Computed values

| formula | symmetry | theory | remark | formation enthalpy [eV/atom] | observed |
|---|---|---|---|---|---|
| ordered Hf₀.₅Zr₀.₃₇₅Ti₀.₁₂₅ | Pmn2₁, no. 31 | HSE06 | doubtful: it includes the strain energy of another functional's geometry | 0.0 | - |
| CaMg₂Zn₉ | C2/m, no. 12 | PBEsol | doubtful: it relaxed to a cell whose proportions differ from the given one's by over 8% | -0.2 | - |
| La₄Co₂Zn₂Cd | P2/m, no. 10 | PBEsol | - | -0.2 | - |
| MnNi₄Si₅Ge | Cm, no. 8 | HSE06 | doubtful: it includes the strain energy of another functional's geometry | -0.2 | - |
| RhPt3Pd3 | R-3 | HSE06 | doubtful: it includes the strain energy of another functional's geometry | 0.0 | - |
| AgGaP₂Se₄S₂ | C2, no. 5 | LDA | doubtful: it includes the strain energy of another functional's geometry | -0.2 | - |
| Hf₆VZn₅ | Cmmm, no. 65 | SevenNet-0 (machine-learned potential) | - | -0.2 | - |
| NiAg₂Cu₅ | R3m, no. 160 | SevenNet-l3i5 (machine-learned potential) | - | 0.1 | - |
| AgSbTe₂ | C2/m, no. 12 | r²SCAN | - | -0.1 | AgSbTe2 (Fm-3m): formation enthalpy = -44.5 kJ/mol (298 K, EMF) |
| Ba₂ZnSi₂O₇ | C2/c, no. 15 | r²SCAN | - | -3.0 | - |
| ordered Na₀.₂₅Li₀.₇₅AuBr₂ | R-3m, no. 166 | HSE06 | doubtful: it includes the strain energy of another functional's geometry | -1.0 | - |
| WFe₂Al | P4/mmm, no. 123 | PBEsol | - | -0.2 | - |
| ScZr₇ | Immm, no. 71 | r2SCAN+SOC | doubtful: it includes the strain energy of another functional's geometry | 0.0 | - |
| Y₂ScAg₃S₆ | P31m, no. 157 | WC | doubtful: it includes the strain energy of another functional's geometry | -1.3 | - |
| Ta₃NbV₂N₃ | P1, no. 1 | MS2 | doubtful: it includes the strain energy of another functional's geometry | -0.9 | - |
| Zr₂TiSiO₈ | Pm, no. 6 | WC | doubtful: it includes the strain energy of another functional's geometry | -3.0 | - |
| Ta₂Mo₅ | R-3m, no. 166 | MACE-MPA-0 (machine-learned potential) | - | -0.1 | - |
| Zr₄AuAs | P4/mcc, no. 124 | OFR2 | doubtful: it includes the strain energy of another functional's geometry | -0.7 | - |
| SrAuP | Immm | PET-OMat-S (machine-learned potential) | - | -0.9 | - |
| Sr2CuSi | R3m | PET-OMAD-S (machine-learned potential) | - | -0.3 | - |
| wurtz-stannite AgCd₂GaSe₄ | Pmn2₁, no. 31 | r²SCAN | - | -0.6 | - |
| LaYRu₂Si₂ | P4mm, no. 99 | SCAN | doubtful: it includes the strain energy of another functional's geometry | -0.9 | - |
| LaY₂Ag₆Al₆ | Fmmm, no. 69 | PBEsol | - | -0.3 | - |
| Pd₄CuSn | C2/m, no. 12 | r2SCAN+SOC | doubtful: it includes the strain energy of another functional's geometry | -0.3 | - |